We ran rev-vdW-DF2 on SiCl-covered Rh(111) (1.01 nm² cell) and found that its work function (7.9 per nm²) is 4.98 eV, its mean Bader charge per adsorbate (7.9 per nm²) is 0.81 e, its work function (8.9 per nm²) is 4.93 eV, its mean Bader charge per adsorbate (8.9 per nm²) is 0.81 e, its work function (9.9 per nm²) is 4.73 eV and its mean Bader charge per adsorbate (9.9 per nm²) is 0.80 e.
We ran r2SCAN+rVV10 on TiI4 adsorbed on Si(100)-(2×1) with one OH and one H per dimer, all OH on the same side of the row (coverage 0.85 per nm², intact) and found that its deformation energy of the surface is 0.26 eV, its deformation energy of the adsorbate is 0.58 eV, its interaction energy of the deformed adsorbate and surface is -1.62 eV, its nonlocal dispersion term of the adsorption energy is -0.54 eV, its zero-point energy change on adsorption is 0.01 eV and its highest harmonic wavenumber of the adsorbate is 309 cm-1.
We ran r2SCAN + T-matrix and Boltzmann transport on a vanadium substitutional on indium in indium gallium zinc oxide (ZnInGaO4) (space group R3m, No. 160) (ordered model, charge +2, no free-carrier scattering, averaged over directions) (remark: this method missed its lab check on dopants that give free carriers; the defect's scattering is probably a little low; the change in the bonds probably reaches beyond the atoms calculated; the real, disordered material conducts heat much less well) and found that its lattice thermal conductivity at 300 K (1e17 defects/cm³) is 24.8 W/(m K), its lattice thermal conductivity at 300 K (1e18 defects/cm³) is 24.6 W/(m K), its lattice thermal conductivity at 300 K (1e19 defects/cm³) is 23.7 W/(m K), its lattice thermal conductivity at 300 K (1e20 defects/cm³) is 18.7 W/(m K) and its lattice thermal conductivity at 300 K (1e21 defects/cm³) is 10.0 W/(m K).
We ran transition-state theory on r2SCAN+rVV10 on tetrakis(tert-butoxo)hafnium adsorbed on a full inhibitor layer of 3-hexyne (bound by hexyne → C6H9* + ½ H2; 2.7 per nm²) on bare Cu(111) slab (1.48 nm² cell) (remark: not checked against measurements; the inhibitors move aside, over an unknown barrier; with estimated vibrations) and found that its Arrhenius activation energy of molecular desorption (250 °C) is 0.94 eV, its log10 of the prefactor of molecular desorption in s⁻¹ (250 °C) is 20.8, its log10 of the rate constant of molecular desorption in s⁻¹ (150 °C) is 9.6 and its log10 of the rate constant of molecular desorption in s⁻¹ (250 °C) is 11.8.
When the band of the O-H stretch of weakly hydrogen-bonded OH bonded to two Hf (one mode per cell) at the reacting site after the step O-H* + HfI4 → O-HfI3* + HI on HfO2(-111) (monoclinic, hydroxylated, terminal OH 2.3/nm², bridging OH 2.3/nm²) (1.3 nm² cell) is calculated with DFT (PBEsol) (remark: not checked against measurements; the product may have lower forms), the infrared intensity (per cell, field normal to the surface) is 0.7 km/mol.
We ran HSE06 on r2SCAN+rVV10 geometries on a slab model of the monoclinic Hf0.5Zr0.5O2 (-101) surface (P21/c, free-standing, 8 cation layers) (Hf and Zr in alternate planes, with 1 × (O replaced by NH) on each face per 35 Å² cell) (remark: not checked against measurements; sensitive to the arrangement of H; the k-mesh can miss a band edge) and found that its ionisation energy (mean of both faces) is 6.21 eV, its electron affinity (mean of both faces) is 1.50 eV and its calculated band gap (counting any surface states) is 4.70 eV.
When H(i)-H(i) in 4H-silicon carbide (net spin 1 μB at charge -1 and 0 μB at charge -2) is calculated with r2SCAN meta-GGA (remark: one charge is never the lowest (negative U); the pair isn't bound at some charges; other motions may carry the capture; the carrier moves to other atoms on the way, and a lower barrier may exist; such barriers missed their lab check, and real ones can be far lower), the Marcus capture barrier (hole capture at charge -2) is 0.18 eV.
We ran transition-state theory on PBE0-D3(BJ) on the gas-phase reaction AlH2(NEtMe) → AlH3 + MeN=CHMe (remark: not checked against measurements; the saddle lies below the separated products) and found that its log10 of the high-pressure rate constant in s⁻¹ (200 °C) is -2.3, its log10 of the high-pressure rate constant in s⁻¹ (300 °C) is 0.4 and its log10 of the high-pressure rate constant in s⁻¹ (400 °C) is 2.3.
When the removal of one surface atom as ZnF2(g) on hydroxylated wurtzite ZnO(0001), with 5.6 bridging OH per nm², after adsorbing 3.7 HF per nm² (1.08 nm² cell) is calculated with RPBE//r2SCAN+rVV10 (remark: not checked against measurements; a rebuilt layer, which a real surface needn't reach; an upper bound; the polar slab has an unscreened field), the removal energy (at the easiest site found, with any ligands taken from the surface) is 2.89 eV.
When NiSi2P3 (space group Imm2) (r2SCAN structure, axes a < c < b) is calculated with PBEsol + Boltzmann transport with a constant mean free path (remark: the same calculation in r2SCAN missed its lab check; so anisotropic that a polycrystal's value can lie far from the mean), the ordinary weak-field Hall coefficient at 295 K (negative if electron-like) (field along a) is 35.6 ×10⁻¹⁰ m³/C, the ordinary weak-field Hall coefficient at 295 K (negative if electron-like) (field along b) is 7.55 ×10⁻¹⁰ m³/C, the ordinary weak-field Hall coefficient at 295 K (negative if electron-like) (field along c) is 6.64 ×10⁻¹⁰ m³/C and the ordinary weak-field Hall coefficient at 295 K (negative if electron-like) (averaged over directions) is 16.6 ×10⁻¹⁰ m³/C.
When aqueous-phase Si–N bond breaking by HF in silicon nitride modeled by the Si(NH2)(OH)2-NH2 cluster (3 further explicit waters, etchant at 1 mol/L, associative path) is calculated with r2SCAN-D4/SMD//B3LYP-D4 (remark: this method missed its lab check; ωB97M-V's Si-N barriers are far below those from measured etch rates), the Gibbs energy barrier at 25 °C (largest rise from the reactants or any minimum reached first) is 26.3 kJ/mol and the log10 of the Eyring rate per bond in s⁻¹ (25 °C, 1 mol/L of etchant) is 8.2.
We ran r2SCAN ΔSCF on an O atom (neighbours Ga at 1.84 Å (which has 4 O), In at 2.13 Å (5 O), In at 2.23 Å (5 O); 2.42 Å from the defect) at interstitial H (charge -1; as H on metal; nearest metals In at 1.9 Å, In at 2.0 Å, In at 2.4 Å, Ga at 2.7 Å and Ga at 3.2 Å) in amorphous indium-gallium oxide (2:1 In:Ga) (remark: not checked against measurements; a learned potential made the glass; usually not the lowest form at this charge; without the cell's charged background, about 0.2 eV higher per unit of positive charge) and found that its core-level O 1s binding-energy shift (relative to its element's mean in the defect-free film) is -0.88 eV.
When the gas-phase reaction SnEt2 → SnEt + Et is calculated with r2SCAN-D4//PBE0-D3(BJ), the bond dissociation enthalpy at 298 K is 190.4 kJ/mol.
We ran r2SCAN+rVV10 on H-covered Al(100) at a coverage of 25.1 H atoms/nm², starting from the clean surface (1.27 nm² cell) (remark: a rebuilt layer, which a real surface needn't reach; from a provisional projection) and found that its mean ICOHP of the intact back bonds to Al before the modification (surface Al bonded to 3 H of the added atoms) is -2.05 eV and its mean ICOHP of the intact back bonds to Al after the modification (surface Al bonded to 3 H of the added atoms) is -1.42 eV.
We ran rev-vdW-DF2 on SiHCH2CHCH2 adsorbed on Co/Si-terminated CoSi(100) and found that its net Bader charge on the adsorbate is -0.05 e, its work function change on adsorption (one adsorbate per 1.17 nm²) is -0.48 eV and its highest harmonic wavenumber of the adsorbate is 3076 cm-1.
We ran B2GP-PLYP-D3(BJ)//ωB97X-D3(BJ) on the gas-phase dissociation AlMe(OMe) → AlMe + OCH3 (remark: not checked against measurements) and found that its bond dissociation energy at 0 K is 3.43 eV.